Computed values

formula, system, theory, remark, result
α-cristobalite SiO2(101) with 4.9 single silanols per nm², "band of the torsion of OH bonded to Hf (one mode per cell) at the reacting site after the step Hf-O-H* + TiCl4 → Hf-O-TiCl3* + HCl (earlier: HfCl4 binds at O-H and loses Cl as HCl, then H2O replaces the grafted group's Cl with OH, releasing HCl (three times)), 1.6 nm² cell", PBEsol, "not checked against measurements; the product may have lower forms; less sure, as it couples to atoms that were held; rough, from few k-points", "integrated IR absorption intensity per cell, summed over both in-plane polarisations 20 km/mol"
β-Si3N4(0001) with surface densities of 6.0 nm⁻² for OH and 6.0 nm⁻² for NH, "band of the rock of CH3 bonded to Si (mixed with the antisymmetric Si-C stretch of CH3 bonded to Si; the 2nd highest in wavenumber of 3 such; 2 modes per cell) at the reacting site after the step O-H* + SiMe3(NMe2) → O-SiMe3* + HNMe2, 1.5 nm² cell", PBEsol, "not checked against measurements; the product may have lower forms; rough, from few k-points", "integrated IR absorption intensity per cell, summed over both in-plane polarisations 88 km/mol"
otherwise H-covered Si(110), "band of the umbrella of SiH3 bonded to Ge (mixed with the umbrella of SiH3 bonded to Si; one mode per cell) at the reacting site after the step Si2H6(g) → SiH3* + SiH3* (at two bonded surface atoms (bare Si and bare Ge)), 1.3 nm² cell", r2SCAN+rVV10, not checked against measurements; the product may have lower forms, out-of-plane IR intensity per cell 3.3 km/mol
"O-covered Mo(110) (2×1, 0.5 ML, threefold hollows)", "band of the antisymmetric deformation of CH3 bonded to N (3 modes per cell) at the reacting site after the step SiMe3(NMe2) → SiMe3* + NMe2*, 1.1 nm² cell", rev-vdW-DF2, not checked against measurements; the product may have lower forms, out-of-plane IR intensity per cell 3.2 km/mol
a-InGaZnO4 with 6.9 surface OH sites per nm², "band of the Ga-O stretch of O bonded to Ga and Si (mixed with the Si-O stretch of O bonded to Ga and Si; one mode per cell) at the reacting site before the step O-H* + O-SiH3* → (O)2SiH2* + H2 (earlier: SiH3(NiPr2) binds at O-H and loses NiPr2 as HNiPr2), 1.2 nm² cell", PBEsol, "not checked against measurements; one small patch, and a learned potential made the glass", out-of-plane IR intensity per cell 2.5 km/mol